First-principles data

1. TmNiGe2 (space group Cmcm): r2SCAN meta-GGA plasma frequency 4.65 eV, √⟨v_F²⟩ 6.13 ×10⁵ m/s, product of resistivity and mean free path 15.0 ×10⁻¹⁶ Ω m², minimum unscreened plasma frequency 3.55 eV, ωp,max 5.19 eV, ρ0λ along the best axis 12.5 ×10⁻¹⁶ Ω m²